Calculated properties

## monoclinic C₄H₁₂N₂O₁₃Si₆ [C2/c]
r2SCAN+rVV10 results
avg. Bader vol. (N): 10.8 Å3
avg. Bader vol. (H): 4.6 Å3
avg. Bader vol. (Si): 2.7 Å3
avg. Bader vol. (C): 7.8 Å3
avg. Bader vol. (O): 17.9 Å3

## LiInAlBr5 [C2/c]
r2SCAN+rVV10 results
avg. Bader vol. (Li): 4.1 Å3
avg. Bader vol. (In): 31.4 Å3
avg. Bader vol. (Al): 5.4 Å3
avg. Bader vol. (Br): 40.6 Å3

## rhombohedral PtPd₂Sr₄ [R-3m]
r²SCAN results
interband ε_2 at 0.5 eV: 43
interband ε_2 at 0.75 eV: 43
interband ε_2 at 1 eV: 23
interband ε_2 at 1.25 eV: 11
interband ε_2 at 1.5 eV: 12
interband ε_2 at 2 eV: 16

## tetragonal Bi₃SrO₄I₃ [I4mm]
r2SCAN+rVV10 results
principal component of the electric field gradient at the strontium site: -0.36 ×10²¹ V/m²
Sr quadrupolar asymmetry parameter η_Q: 0.00
modulus of the strontium nuclear quadrupole coupling e²Qq/h: 2.66 MHz
highest Sr NQR frequency: 0.444 MHz

## monoclinic HfK₂F₆ [C2/c]
r²SCAN results
avg. Bader vol. (K): 18.1 Å3
avg. Bader vol. (Hf): 9.2 Å3
avg. Bader vol. (F): 13.8 Å3

## trigonal MnCdTeO₆ [P-31c]
r2SCAN+U results
electron effective mass: 2.50 m₀

## tetragonal C₈H₂₄O₄P₂S [P4₂/nmc]
r2SCAN+rVV10 results
electron density-of-states effective mass: 4.6 m₀
effective density of states at the conduction band edge at room temperature: 2.4e+20 cm⁻³
gap to the next-higher conduction band: 0.00 eV
hole density-of-states effective mass: 36 m₀
valence band effective density of states N_v at room temperature: 5.4e+21 cm⁻³
valence-band separation E_v1 − E_v2: 0.00 eV

## monoclinic BiY₂K₃O₆ [C2/m]
r²SCAN results
E_form: -2.48 eV per atom

## tetragonal Pb₂KCl₆ [P4₂/mnm]
r2SCAN+rVV10 results
real part of the dielectric function at 633 nm: 3.3
dielectric loss factor ε″ at 633 nm wavelength: 1.4

## monoclinic Al₂AuPd₈ [C2/m]
r²SCAN results
elastic stiffness C46: 8.4 GPa

## monoclinic NdHF₁₀B₂ [P2₁/m]
r²SCAN results
F 2p orbital occupancy per atom: 5.5
centroid of the occupied F 2p PDOS (E_VBM = 0): -2.13 eV

## Y2RuGeSi [C2/m]
r²SCAN results
cell volume per atom: 20.1 Å^3/atom

## tetragonal IrRhTaTi [I-4m2]
r²SCAN results
Fermi-level DOS including spin-orbit effects: 0.80 per eV per atom
cohesive energy with SOC: 6.66 eV per atom

## Ti3TaMn2 [P4/mmm]
r²SCAN results
remark: metallic, and in good metals electrons carry most of the heat
Pugh ratio (K/G): 2.62
longitudinal speed of sound: 4.83 km s⁻¹
transverse sound velocity: 2.43 km s⁻¹
mean acoustic wave velocity: 2.72 km s⁻¹
Debye temperature θ_D: 331 K
κ_ph,min: 0.90 W/(m·K)

## monoclinic Ag₆Sc₂Y [C2/m]
r²SCAN results
interband ε_2 at 0.5 eV: 63
interband ε_2 at 0.75 eV: 36
interband ε_2 at 1 eV: 28
interband ε_2 at 1.25 eV: 23
interband ε_2 at 1.5 eV: 21
interband ε_2 at 2 eV: 16

## orthorhombic GaNd₄SbS₉ [Aea2]
r2SCAN shifted to the HSE06 gap results
remark: 4f levels left out
lowest photon energy with direct absorption coefficient α_dir ≥ 1 μm⁻¹: 3.14 eV
computed E_onset − E_g: 0.10 eV
lowest photon energy with direct absorption coefficient α_dir ≥ 10 μm⁻¹: 3.33 eV
absorption coefficient at 589 nm from direct transitions: 0.00 per μm
ideal solar conversion efficiency of a 0.5 micron thick PV cell without phonon-assisted absorption: 3.1 %

## orthorhombic NiCoFeTa [Pmmm]
r²SCAN results
elastic stiffness C44: 151 GPa
elastic stiffness C55: 168 GPa
elastic stiffness C66: 157 GPa

## monoclinic Y₄PNS₂ [P2/m]
r²SCAN results
4d-projected local density of states at the Fermi level per eV per yttrium atom: 0.48
3p-projected local density of states at the Fermi level per eV per phosphorus atom: 0.074
2p-projected local density of states at the Fermi level per eV per nitrogen atom: 0.054
3p-projected local density of states at the Fermi level per eV per sulfur atom: 0.067

## monoclinic GaAu₈Mn₂ [C2/m]
r²SCAN results
electronic density of states at the Fermi level N(E_F): 0.28 per eV per atom

## orthorhombic NiMg₄Sr [Pmma]
r²SCAN results
E_form: -0.07 eV per atom

## tetragonal GaCoMnNb [I-4m2]
r²SCAN results
G: 74.7 GPa
Young's modulus (Y): 191 GPa
Poisson coefficient: 0.28
calculated density: 8.42 g/cm³
bulk modulus −V(∂P/∂V): 147 GPa
Ranganathan–Ostoja-Starzewski anisotropy index: 1.0

## monoclinic Bi₄Rh₂Ba₃ [C2/m]
r2SCAN+rVV10 results
unscreened Drude plasma frequency ħω_p: 2.23 eV
minimum principal-axis bare plasma energy ħω_p,min: 1.06 eV
lowest volume plasmon energy E_p: 10.58 eV
absorptance averaged over the solar spectrum in the opaque limit: 52 %
T_lum (film thickness 10 nm): 35 %
width of the hyperbolic region: 0.00 eV

## CsUMoO6 [Imma]
r2SCAN+U results
magnetization M: 0.11 Bohr magnetons per atom

## Ba5AuN [C2/c]
r²SCAN results
calculated density: 3.96 g/cm³